Simulation summary

Compound	Symmetry	Case	Functional	Remark	Result
transition state of the gas-phase reaction MoO2Br2 + Si(NH2)4 → MoO(NHSi(NH2)3)(OH)Br2	-	singlet path; second reactant: a molecular model of an amino group; surface modeled: silicon nitride	ωB97X-V	another of the model's groups binds in the highest saddle, which may lie too low	bond-breaking H···N distance 1.46 Å; MBO(H–N) for the breaking bond 0.24; r_Mo–N (forming bond) 2.19 Å; BO_Mayer(Mo–N) of the forming bond 0.68; r_H–O (forming bond) 1.10 Å; BO_Mayer(H–O) of the forming bond 0.64
H adatom on Mo(110) already carrying 5.3 Cl atoms/nm²	-	1.12 nm² cell	rev-vdW-DF2	this method missed its lab check on clean surfaces	formation energy relative to H2(g) -0.58 eV; coverage-induced change in adsorption energy from the clean surface (positive if weaker) 0.13 eV
amorphous SiO2 with a surface OH density of 4.1 nm⁻²	-	surface O atom (bonded to Si, and to B of the adsorbate; 0.4 Å below the adsorbate-free surface's top heavy atom) beside the adsorbed product of the step O-H* + BCl3 → O-BCl2* + HCl, coverage 0.69 per nm²	r²SCAN+rVV10	one small patch, and a learned potential made the glass; the surface is metastable, as it has a lower form; the product may have lower forms	bond length d(O-Si) 1.63 Å; O(surface)-B(adsorbate) bond distance 1.33 Å
gas-phase reaction BiCl2(OEt) → BiCl2 + OEt	-	-	ωB97M-V//PBE0-D3(BJ)	not checked against measurements	BDE_298 246.5 kJ mol⁻¹; ΔG (298 K, 1 bar) 191 kJ mol⁻¹; ΔG (500 K, 1 bar) 152 kJ mol⁻¹; ΔG (700 K, 1 bar) 112 kJ mol⁻¹
amorphous Ga-Zn oxide (Ga:Zn = 1:2)	-	O atom (neighbours Ga at 1.87 Å (which has 4 O), Ga at 1.87 Å (4 O), Ga at 1.91 Å (3 O); 3.04 Å from the defect) at an O vacancy holding one H (charge 0; as H on metal; the missing O was bonded to 1 Ga and 3 Zn; nearest metals Ga at 2.0 Å, Zn at 2.0 Å, Zn at 2.3 Å, Zn at 2.6 Å and Ga at 3.5 Å)	r²SCAN	a learned potential made the glass; this form is never the stable one in HSE06	s-orbital spin population in the atom's PAW sphere 0.010 electrons; p-electron spin moment of the atom within its PAW sphere 0.043 electrons
Ru(0001) + 15.9 O/nm² (adsorbed on the bare surface)	-	reaction 1/2 O2(g) → O(surface), 0.76 nm² cell	rev-vdW-DF2//r²SCAN+rVV10	r2SCAN+rVV10 missed its lab check	mean differential reaction energy over the range from zero to this coverage -2.32 eV; coverage-averaged reaction energy, 11.9 nm⁻² → this coverage -1.56 eV
bixbyite In2O3	Ia-3, #206	Cu_{i}, charge +1, no free-carrier scattering	r²SCAN + T-matrix and Boltzmann transport	this method missed its lab check on dopants that give free carriers; the defect's scattering is probably a little low; rough, as an atom is too loosely held to be harmonic	lattice thermal conductivity κL (300 K, 1e17 defects/cm³) 13.4 W/(m·K); kL (300 K, defect conc. 1e18 cm⁻³) 13.1 W/(m·K); 300 K lattice thermal conductivity at a defect density of 1E19 cm-3 11.4 W/(m·K); lattice heat conductivity for 1 × 10²⁰ defects per cubic centimetre at room temperature 7.44 W/(m·K)
wurtzite AlN with B on 25% of the cation sites, with the dopants confined to every second basal plane	-	stress-free, Al36B12N48 cell, uniform polarization reversal through the layered hexagonal structure	GGA-PBEsol	-	ferroelectric polarization Ps along c, half of the total reversal 2P_s 149.7 μC/cm²